Computed values

HfFe6Ga6 (Immm) by DFT (r2SCAN) → bulk modulus B0 137 GPa